Crystal & Space group & System & Functional & Remark & Result \\
\hline
MgCu$_2$ZnO$_4$ & Pmm2 & - & TASK & - & density of states within about 0.2 eV of the Fermi level 0.192 states/eV per atom; spin polarisation near the Fermi level -31.07 %; largest spin moment on one atom 0.514 μB \\
MnAl$_2$ & P4/mmm & - & DFT (PBEsol) & - & volume 15.6 Å³/atom \\
Sn$_2$Ge$_3$O$_8$ & C2/m & - & DFT (PBEsol) & - & formation energy -1.63 eV/atom \\
Ta2WVSe8 & P3m1 & on the lattice of Ta2WVS8 & HSE06 hybrid DFT & doubtful & density of states within about 0.4 eV of the Fermi level 0.268 states/eV per atom; spin polarisation near the Fermi level 1.59 % \\
Cs$_2$NaCoC$_6$N$_6$ & Fm$\bar{3}$m & - & AK13 & - & calculated smallest direct gap 4.558 eV \\
TiMnPd$_6$ & P4/mmm & pressure: 10 GPa & SevenNet-l3i5 (machine-learned potential) & - & shear modulus (Hill average) 75.11 GPa; Young's modulus (Hill average) 202.1 GPa; elastic constant C11 276.9 GPa; elastic constant C12 181.7 GPa; elastic constant C13 184.8 GPa; elastic constant C33 306.1 GPa \\
ZrPtS3Se & Pm & - & DFT (PBEsol) & doubtful: it includes the strain energy of another functional's geometry & formation energy -0.92 eV/atom \\
NbRuCoGa & F$\bar{4}$3m & - & LAK & - & density of states within about 0.2 eV of the Fermi level 0.398 states/eV per atom; mean Fermi velocity 3.538 10⁵ m/s; spin polarisation near the Fermi level 90.77 %; largest spin moment on one atom 1.437 μB \\
CdZn$_3$S$_2$Se$_2$ & Cmm2 & - & r2SCAN meta-GGA & - & electron effective mass 0.15 m_e \\
CsRbV2N4 & F-43m & -3.6% biaxial strain in the (001) plane & BLYP & - & energy relative to the unstrained cell 17.66 meV/atom; mean in-plane stress, positive in tension -4.168 GPa \\
MoPt12 & Im-3 & - & r2SCAN meta-GGA & - & density of states within about 0.4 eV of the Fermi level 1.065 states/eV per atom \\
B$_6$As$_5$Sb & Cm & in the B$_6$P$_5$Sb lattice & GFN1-xTB (tight binding) & - & electron effective mass 0.31 m_e \\